First-principles data

We ran PBE on high quartz (SiO₂) ((112̄0) in-plane biaxial strain of -3%) and found that its relative change in the (112̄0) interplanar spacing is 3.162 %. We ran rSCAN on Al6PAs5 (Pm) and found that its theoretical band gap is 1.69 eV. We ran PBE on SrHfO3 (Cmcm) (-1% uniaxial strain along [100]) and found that its average electron effective mass is 0.59 mₑ. When orthorhombic VSi (Cmmm, No. 65) (same cell size and shape as TiSi) is calculated with PBEsol, the N(E) within ~0.2 eV of E_F is 0.987 states/eV per atom. When orthorhombic InGa₂P₂As (Imm2, No. 44) is calculated with GFN1-xTB (tight binding) (remark: without LO-TO splitting), the highest optical phonon frequency at Γ is 344 cm⁻¹. When an ultrathin sheet of TiTe₂ is calculated with PET-MAD-S 1.6 (machine-learned potential) (remark: without LO-TO splitting), the highest optical phonon frequency at Γ is 278 cm⁻¹. We ran PBE on orthorhombic PtCo₃Si₄ (Amm2, No. 38) ((010) plane strained biaxially by +1.5%, remaining dimensions unchanged) and found that its net spin moment is 0.21 μB per atom. Measurements on PdSb2 (Pa-3) find a band gap of 0 eV (a metal, no gap). We ran r2SCAN on pyrite-type PdSb₂ and found that its theoretical band gap is 0.00 eV. We ran LDA on rhombohedral Al4C3 (R-3m) (+1.5% biaxial strain in the (0001) plane) (remark: doubtful) and found that its average electron effective mass is 0.34 mₑ. When trigonal ordered Hg₀.₂₅Mg₀.₇₅S₀.₇₅Se₀.₂₅ (P3m1, No. 156) is calculated with PBEsol+SOC, the harmonic average of the effective mass of holes over crystal directions is 0.706 mₑ. In the lab, unstrained Ca2SnO4 (Pbam) shows a band gap of 5.05 eV. We ran SCAN on Ca2SnO4 (Pbam) (on the lattice of Ca2PbO4) and found that its theoretical smallest direct gap is 3.012 eV. We ran PBE+SOC on tetragonal LiLaIn₆ (P4/mmm, No. 123) (+3% axial strain in the [110] direction) and found that its N(E) within ~0.2 eV of E_F is 0.480 states/eV per atom. We ran PET-OMAD-S (machine-learned potential) on trigonal HgSiBi₂ (P3m1, No. 156) (3 GPa) and found that its mean atomic volume is 31.6 Å³/atom. We ran PET-OMat-S (machine-learned potential) on rhombohedral ordered Hf₀.₅Zr₀.₅W₀.₅Mo₁.₅ (R3m, No. 160) ((0001) in-plane biaxial strain of -3%) and found that its mean atomic volume is 17.7 Å³/atom. When MnFe2CoPt2 (P2/m) is calculated with PET-OMat-S (machine-learned potential), the bulk modulus B_0 is 188 GPa. We ran PBEsol on tetragonal Ga₂AlAs₃ (I4̄m2, No. 119) and found that its ρ is 4.755 g cm⁻³, its mean distance to the closest neighbouring atom is 2.454 Å, its unit cell dimension a is 4.014 Å, its c is 16.96 Å and its mean As-site bond distance (CN = 4) is 2.455 Å.